Calculated properties

We ran r²SCAN+rVV10 on K4LiCe3Se8 (R-3m) and found that its Ce 5d PDOS at E_F (states/eV/Ce atom) is 0.005, its Ce 4f PDOS at E_F (states/eV/Ce atom) is 4.88 and its Se 4p PDOS at E_F (states/eV/Se atom) is 0.004. We ran r²SCAN+rVV10 on Sr2AuBi2 (C2/m) and found that its Sr 4d PDOS at E_F (states/eV/Sr atom) is 0.080, its Au 5d PDOS at E_F (states/eV/Au atom) is 0.036, its Bi 6s PDOS at E_F (states/eV/Bi atom) is 0.015 and its Bi 6p PDOS at E_F (states/eV/Bi atom) is 0.18.